DFT results

## free-standing HfO2 slab (parent phase: tetragonal P42/nmc, orientation: (100), cation layers: 8), indexed on a 3.6 × 3.6 × 5.2 Å cell, with 3 NH3 taken up on each face per 37 Å² cell
r²SCAN+rVV10 results
remark: not checked against measurements; some molecules are loosely bound and turn easily; sensitive to the arrangement of H
average QTAIM atomic charge of O coordinated to 3 cations at the surface with the lower vacuum level: -1.31 e
⟨d(OH–cation)⟩ for OH shared by 2 cations (lower-vacuum-level surface): 2.23 Å
average Bader charge of OH bridging 2 cations on the termination with the lower vacuum level: -0.71 e